First-principles data

r²SCAN+rVV10 predicts that wurtzite AlN with Mg on 4.17% of the cation sites and Ge on 4.17% of the cation sites (stress-free, one quasi-random Al44Mg2Ge2N48 cell) has a mean Bader charge on Al atoms of 2.50 e, a mean Bader charge on Mg atoms of 1.69 e, a mean Bader charge on Ge atoms of 2.07 e and a mean Bader charge on N atoms of -2.45 e.
r²SCAN+rVV10 gives ZB AlN containing 66.7% scandium (cation basis) (zero stress, one Sc32Al16N48 special quasirandom structure (SQS)) a mean Bader charge on Al atoms of 2.47 e, a mean Bader charge on Sc atoms of 1.86 e and a mean Bader charge on N atoms of -2.07 e.
r²SCAN+rVV10 gives Al+Ta co-substituted ZrO2 with the tetragonal P42/nmc structure (cation-site fractions: 12.5% Al, 12.5% Ta) (zero stress, one Zr24Al4Ta4O64 special quasirandom structure (SQS)) (remark: the tetragonal cell is distorted, and is tetragonal only on average) a mean Bader charge on Al atoms of 2.59 e, a mean Bader charge on Zr atoms of 2.69 e, a mean Bader charge on Ta atoms of 3.03 e and a mean Bader charge on O atoms of -1.36 e.
r²SCAN+rVV10 gives layered hexagonal (held flat) Al0.75Sc0.25N with Y on 16.7% of the cation sites (clamped to the wurtzite phase's (0001) plane at -2% biaxial strain, one quasi-random Al28Sc12Y8N48 cell) a mean Bader charge on Al atoms of 2.50 e, a mean Bader charge on Y atoms of 1.93 e, a mean Bader charge on Sc atoms of 1.85 e and a mean Bader charge on N atoms of -2.24 e.
r²SCAN+rVV10 gives tetragonal (P42/nmc) HfO2 with Al on 6.25% of the cation sites and compensating vacancies on 1.56% of the O sites (clamped to the polar phase's (001) plane at -1% biaxial strain, in its own lowest orientation, one quasi-random Hf30Al2O63 cell) (remark: the tetragonal cell is distorted, and is tetragonal only on average) a mean Bader charge on Al atoms of 2.58 e, a mean Bader charge on Hf atoms of 2.73 e and a mean Bader charge on O atoms of -1.38 e.
r²SCAN+rVV10 gives Mg-Ti co-doped wurtzite AlN with 16.7% Mg and 16.7% Ti on the cation sites ((0001) film, +2% epitaxial strain, one Al32Mg8Ti8N48 SQS supercell) a mean Bader charge on Al atoms of 2.49 e, a mean Bader charge on Mg atoms of 1.70 e, a mean Bader charge on Ti atoms of 2.04 e and a mean Bader charge on N atoms of -2.29 e.
r²SCAN+rVV10 gives zincblende AlN with 4.17% of the cations replaced by Be and 4.17% of the anions by O (zero stress, one Al46Be2N46O2 special quasirandom structure (SQS)) a mean Bader charge on Al atoms of 2.50 e, a mean Bader charge on Be atoms of 1.73 e, a mean Bader charge on N atoms of -2.49 e and a mean Bader charge on O atoms of -1.76 e.
r²SCAN+rVV10 predicts that wurtzite AlN with Be on 16.7% of the cation sites and Sn on 16.7% of the cation sites (stress-free, one quasi-random Al32Be8Sn8N48 cell) has a mean Bader charge on Al atoms of 2.49 e, a mean Bader charge on Be atoms of 1.73 e, a mean Bader charge on Sn atoms of 2.03 e and a mean Bader charge on N atoms of -2.29 e.